Simulation summary

r²SCAN+rVV10 on rescaled r²SCAN geometries predicts that oxygen trapped by the phosphorus vacancy in molybdenum phosphide (P-6m2) (nearest neighbors of O: 3 Mo) (remark: not checked against measurements) has a binding energy of interstitial O to the vacancy (positive if they attract, without zero-point energy) of 2.78 eV and a binding energy of interstitial O to the vacancy (positive if they attract, with zero-point energy from r2SCAN) of 2.79 eV. PBEsol on rescaled r²SCAN geometries gives oxygen trapped by the boron vacancy in hafnium diboride (P6/mmm) (nearest neighbors of O: 1 B) (remark: not checked against measurements) a binding energy of interstitial O to the vacancy (positive if they attract, without zero-point energy) of 3.04 eV and a binding energy of interstitial O to the vacancy (positive if they attract, with zero-point energy from r2SCAN) of 3.08 eV.